Within PBEsol+DMFT, the AlRuTaV (110) surface (F-43m) (6.6 Å film) is found to have a calculated band gap of 0.00 eV. B4P3Sb (I-42m) was studied in evGW0@PBEsol, where its calculated band gap equals 1.59 eV. Within HSE06 hybrid DFT, ordered LaAlSi0.5Ge0.5O5 (C2) is found to have a calculated band gap of 6.02 eV. Within HSE06 hybrid DFT, the CaO6V2 (001) surface (C2/c) (11.1 Å film) is found to have a calculated band gap of 4.26 eV. the AgCoY4 (110) surface (C2/c) (13.5 Å film) was studied in HISS, where its calculated band gap equals 0.00 eV. the Ni2Se3 (0001) surface (R-3c) (10.4 Å film) was studied in PBEsol+DMFT, where its calculated band gap equals 0.00 eV. TiZn6Zr5 (Cmmm) was studied in r2SCAN+rVV10, where its calculated band gap equals 0.00 eV. Within r2SCAN+rVV10, the HfMnRhTi (110) surface (P4mm) (4.4 Å film) (remark: doubtful) is found to have a calculated band gap of 0.00 eV.